Calculations on tetragonal W$_2$Mo$_2$GeSi$_7$ (P4mm) with r2SCAN meta-GGA yield a lattice parameter a of 3.223 Å, a lattice parameter c of 15.72 Å, a mass density of 8.426 g/cm^3, an average nearest-neighbour interatomic distance of 2.590 Å, a shortest center-to-vertex distance in the Ge coordination polyhedron of 2.640 Å and a maximum first-shell bond length around germanium of 2.680 Å.

With PBE+U, we obtain for tetragonal NaMnVF$_6$ (P4$_2$nm) a lattice parameter a of 4.964 Å and a lattice parameter c of 9.884 Å.

With rVV10, we obtain for rhombohedral Ge$_2$C$_3$ (R3m) (at 2 gigapascals) a lattice parameter a of 2.907 Å, a lattice parameter c of 46.67 Å, a mass density of 5.288 g/cm^3, an average nearest-neighbour interatomic distance of 1.800 Å, a shortest center-to-vertex distance in the Ge coordination polyhedron of 1.869 Å and a maximum first-shell bond length around germanium of 2.546 Å.

With DFT (PBE), we obtain for rhombohedral TaVCSi (R3m) (at 10 gigapascals) a lattice parameter a of 2.985 Å, a lattice parameter c of 19.23 Å, a mass density of 9.132 g/cm^3, an average nearest-neighbour interatomic distance of 2.194 Å, a shortest center-to-vertex distance in the Si coordination polyhedron of 2.616 Å and a maximum first-shell bond length around silicon of 2.985 Å.